wurtzite ZnO in P6₃mc, K substitutional on Zn, charge -1, no free-carrier scattering, 1e20 defects/cm³; PBEsol (partly with r²SCAN force constants) + T-matrix and Boltzmann transport (remark: the same calculation in r2SCAN missed its lab check on dopants that give free carriers); average phonon-defect scattering rate at 1.5 THz due to the mass difference only 0.15 ns⁻¹; average phonon-defect scattering rate at 2 THz due to the mass difference only 0.50 ns⁻¹; average phonon-defect scattering rate at 3 THz due to the mass difference only 5.8 ns⁻¹; average phonon-defect scattering rate at 4 THz due to the mass difference only 14 ns⁻¹
monoclinic Ga₂O₃, C substitutional on O, threefold (two tetrahedral Ga neighbors) O site, charge -1, 1 unpaired electron, no free-carrier scattering, 1e20 defects/cm³; PBEsol (partly with r²SCAN force constants) + T-matrix and Boltzmann transport (remark: the same calculation in r2SCAN missed its lab check on dopants that give free carriers; leaves out scattering by the defect's spin or reorientation); average phonon-defect scattering rate at 1.5 THz due to the mass difference only 0.0013 ns⁻¹; average phonon-defect scattering rate at 2 THz due to the mass difference only 0.0049 ns⁻¹; average phonon-defect scattering rate at 3 THz due to the mass difference only 0.029 ns⁻¹; average phonon-defect scattering rate at 4 THz due to the mass difference only 0.082 ns⁻¹; average phonon-defect scattering rate at 6 THz due to the mass difference only 4.7 ns⁻¹
ZnInGaO₄ in R3m, N substitutional on O, ordered model, (3 Ga + 1 Zn)-coordinated O site, charge -1, no free-carrier scattering, 1e20 defects/cm³; PBEsol (partly with r²SCAN force constants) + T-matrix and Boltzmann transport (remark: the same calculation in r2SCAN missed its lab check on dopants that give free carriers; the real, disordered material conducts heat much less well); average phonon-defect scattering rate at 1.5 THz due to the mass difference only 0.00043 ns⁻¹
wurtzite InN in P63mc, Hf on In's site, charge +1, no free-carrier scattering, 1e20 defects/cm³; PBEsol (partly with r²SCAN force constants) + T-matrix and Boltzmann transport (remark: the same calculation in r2SCAN missed its lab check on dopants that give free carriers; the host's gap nearly or wholly closes in this functional); average phonon-defect scattering rate at 0.5 THz due to the mass difference only 0.0069 ns⁻¹; average phonon-defect scattering rate at 1 THz due to the mass difference only 0.13 ns⁻¹; average phonon-defect scattering rate at 1.5 THz due to the mass difference only 0.88 ns⁻¹; average phonon-defect scattering rate at 2 THz due to the mass difference only 5.2 ns⁻¹; average phonon-defect scattering rate at 3 THz due to the mass difference only 16 ns⁻¹; average phonon-defect scattering rate at 4 THz due to the mass difference only 12 ns⁻¹